Calculated properties

## hydrogen-terminated silicon (100)-(2×1) with singly capped dimer atoms, modified by adding 2.5 × 10¹⁴ cm⁻² of HCl, recoil ejection of H from the surface, outward normal impulse on the hydrogen atom, bound to 1 surface silicon atom and recessed 0.32 Å from the highest atom, recoil energy 4.171 eV, one trajectory in a 1.18 nm² cell at 0 K
r²SCAN molecular dynamics results
force pulling the H back (at 1.96 fs): 2.45 eV/Å
force pulling the H back (at 4.27 fs): 2.84 eV/Å
force pulling the H back (at 7.42 fs): 1.41 eV/Å
force pulling the H back (at 11.76 fs): 0.58 eV/Å
force pulling the H back (at 19.39 fs): 0.13 eV/Å

## hydroxylated β-Ga2O3(010), with 5.8 terminal OH and 5.8 bridging OH per nm², reaction O-H* + Hf(NEtMe)4 → O-Hf(NEtMe)3* + HNEtMe (first ligand exchange), 1.37 nm² cell
rev-vdW-DF2//r²SCAN+rVV10 results
remark: r2SCAN+rVV10 missed its lab check on barriers; a barrierless path may exist; a lower path may exist
activation barrier (from the adsorbed state): 0.11 eV
transition-state energy (relative to the separated reactants): -1.30 eV
reverse barrier (from the adsorbed products): 0.78 eV
overall barrier (largest rise from any state to a later one, desorption included): 0.74 eV

## MoN (molybdenum mononitride) in Pnma, orthorhombic, interstitial hydrogen (Hᵢ) diffusion, direction of maximum diffusivity [010], in H₂ at 1 bar, extrapolated from infinite dilution, quantum tunneling and compound phases not considered
r²SCAN + harmonic transition-state theory results
remark: not checked against measurements; the defect's cell may have distorted, which slightly raises its energy
log10 of the permeability in atoms/(m s) (100 °C): -15.1
log10 of the permeability in atoms/(m s) (400 °C): 0.3
log10 of the permeability in atoms/(m s) (800 °C): 7.4

## gallium-doped wurtzite Al₀.₇₅Sc₀.₂₅N (8.33% of cation sites), (0001) epitaxial film, -3% biaxial strain, alloy modeled by one Al₃₂Sc₁₂Ga₄N₄₈ SQS
PBEsol results
remark: the same calculation in HSE06 missed its lab check
theoretical band gap (counting any defect levels): 3.59 eV

## CuY in Pm3̄m, cubic, r2SCAN-optimized geometry
HSE06 results
mean Fermi velocity: 7.51 ×10⁵ m/s

## baddeleyite (zirconium dioxide), substitutional magnesium impurity at the zirconium site (Mg_Zr), charge -1, spin 1/2, about C1 symmetry, nucleus: Zr with 7 O at 2.05 to 2.25 Å, 2.25 Å from the atom with the most spin
PBEsol on HSE06 geometries results
remark: this charge is never the stable one
quadrupole coupling eQVzz/h of ⁹¹Zr: -26.7 MHz
net spin on the atom (in its Voronoi cell): -0.012 electrons

## amorphous multicomponent oxide with In, Ga and Zn cations in a mole ratio of 3:1:1, O atom (bonded to 3 In; to 3 In and 1 Zn without the defect; 3.04 Å from the defect) at interstitial H (charge -1; as a hydroxyl; nearest metals In at 2.6 Å, In at 2.6 Å, In at 3.2 Å, Ga at 3.3 Å and Zn at 3.7 Å)
LAK on r²SCAN geometries results
remark: such values missed their lab check; a learned potential made the glass; metals trap two of the electrons, and in HSE06 such forms are almost never as stable as charge +1
quadrupole coupling C_Q of ¹⁷O: 3.95 MHz

## isolated system of one neutral germanium atom and one neutral bromine atom, lowest-energy spin-unrestricted solution found
scalar-relativistic r²SCAN results
expectation value of S² (2 Å apart): 0.76